Calculated properties

Formula; Symmetry; Functional; Result
C13H9IN2O2; P-1; r2SCAN+rVV10; "hole mass 5° off the c-axis 4.9 m₀; hole effective mass at 13° from the b axis 22 m₀; effective mass of holes at 13° to the bc-plane normal 43 m₀"
C12H10O4PbS2; C2/c; r2SCAN+rVV10; "effective mass of holes in the b direction 8.0 m₀; hole effective mass mh* at 4° from the (001) normal 12 m₀"
KSbF4; Pmmn; DFT-r2SCAN; "hole effective mass along a 3.2 m₀; hole eff. mass (c direction) 4.5 m₀; effective mass of holes in the b direction 42 m₀"
K2Hg(NO3)2; C2/m; DFT-r2SCAN; "effective mass of holes in the b direction 1.2 m₀; hole mass 6° off the c-axis 12 m₀; effective mass of holes at 6° to the bc-plane normal 50 m₀"
Ra2CaCu2HgO6; P4/mmm; DFT-r2SCAN; m* of holes parallel to the (001) plane 0.32 m₀
AmAt2·2H2O; C2/c; DFT-r2SCAN; hole mass 3° off the c-axis 35 m₀
CsPuWO6 (cesium plutonium tungsten oxide); Imma; DFT-r2SCAN; "effective mass of holes in the b direction 3.3 m₀; hole eff. mass (c direction) 3.6 m₀; hole effective mass along a 7.2 m₀"
thorium nitride bromide; P4/nmm; r2SCAN+rVV10; m* of holes parallel to the (001) plane 0.78 m₀
Mg2MnTaO6; P1; r2SCAN+U; "hole effective mass at 10° from the normal to the ac plane 1.1 m₀; m*h (6° off [10−1]) 2.8 m₀; m*h (13° off [111]) 5.4 m₀"
Na2MnGe2S6; Cc; DFT-r2SCAN; "hole effective mass mh* at 18° from the (001) normal 3.8 m₀; effective mass of holes in the b direction 9.7 m₀; hole mass 18° off the a-axis 10 m₀"
BaYF5 (barium yttrium fluoride); P4/mmm; DFT-r2SCAN; "m* of holes parallel to the (001) plane 8.6 m₀; hole eff. mass (c direction) 2.8 m₀"
C13H14MnNO3; C2; r2SCAN+rVV10; effective mass of holes in the b direction 7.7 m₀
Ra3SeO6; R-3; DFT-r2SCAN; "m* of holes parallel to the (001) plane 8.3 m₀; hole eff. mass (c direction) 6.7 m₀"
Sc2Te3; P-1; r2SCAN+rVV10; "hole effective mass at 3° from the b axis 0.26 m₀; effective mass of holes at 9° to the bc-plane normal 0.27 m₀; effective mass of holes along c* 0.49 m₀"
cesium hexatantalate; I4/m; DFT-r2SCAN; hole eff. mass (c direction) 40 m₀
cobalt tetrafluoroborate; C2/c; r2SCAN+U+rVV10; hole eff. mass (c direction) 14 m₀
BaPuO2(TeO3)2; C2/m; r2SCAN+rVV10; "effective mass of holes in the b direction 8.2 m₀; effective mass of holes at 9° to the bc-plane normal 27 m₀; hole mass 9° off the c-axis 30 m₀"
RaVF6; C2/m; r2SCAN+U; "effective mass of holes at 19° to the bc-plane normal 12 m₀; hole mass 19° off the c-axis 20 m₀; effective mass of holes in the b direction 30 m₀"
SrSnOTe; Pbcm; r2SCAN+rVV10; "effective mass of holes in the b direction 1.8 m₀; hole eff. mass (c direction) 1.8 m₀; hole effective mass along a 4.4 m₀"
C2H6CoO6; P21/c; r2SCAN+U+rVV10; "effective mass of holes in the b direction 24 m₀; hole effective mass along a 26 m₀"
Rb2MnFeCl6 (rubidium manganese iron chloride); Immm; r2SCAN+U+rVV10; "hole eff. mass (c direction) 4.0 m₀; hole effective mass along a 6.3 m₀; effective mass of holes in the b direction 8.9 m₀"
LiPaBr6 (lithium protactinium bromide); C2/m; r2SCAN+rVV10; "[10−1] hole mass 1.3 m₀; [101] hole mass 3.6 m₀; effective mass of holes in the b direction 5.0 m₀"
TlRuO3 (thallium ruthenium oxide); R-3; r2SCAN+rVV10; "m* of holes parallel to the (001) plane 0.48 m₀; hole eff. mass (c direction) 1.1 m₀"
C8H20N2O2Sn; Aea2; r2SCAN+rVV10; "hole effective mass along a 1.7 m₀; hole eff. mass (c direction) 1.7 m₀; effective mass of holes in the b direction 5.0 m₀"
Ba2MnSe2F2; P-4m2; DFT-r2SCAN; m* of holes parallel to the (001) plane 2.4 m₀
Tl2ReI4Cl2; C2/m; r2SCAN+rVV10; "m*h (21° off [101]) 1.4 m₀; effective mass of holes in the b direction 1.5 m₀; m*h (16° off [10−1]) 1.6 m₀"
CuZnCoF6; C2/c; r2SCAN+U; hole effective mass mh* at 3° from the (001) normal 7.7 m₀
FeI3Cl4; Imm2; r2SCAN+U+rVV10; "hole effective mass along a 3.1 m₀; effective mass of holes in the b direction 4.7 m₀; hole eff. mass (c direction) 5.8 m₀"
KAuI3; P21/c; r2SCAN+rVV10; "hole effective mass mh* at 2° from the (001) normal 0.18 m₀; effective mass of holes in the b direction 3.3 m₀; hole mass 2° off the a-axis 5.1 m₀"
NbSe2Br2; P-1; r2SCAN+rVV10; "hole mass 3° off the c-axis 1.0 m₀; hole effective mass at 25° from the b axis 4.0 m₀; effective mass of holes at 8° to the bc-plane normal 6.5 m₀"
Li11Nb12O36 (lithium niobium oxide); P1; DFT-r2SCAN; "hole mass 3° off the a-axis 4.0 m₀; hole effective mass at 5° from the normal to the ac plane 14 m₀"
KNbS6 (potassium niobium sulfide); Cc; DFT-r2SCAN; "[10−1] hole mass 2.5 m₀; m*h (5° off [101]) 3.8 m₀; effective mass of holes in the b direction 35 m₀"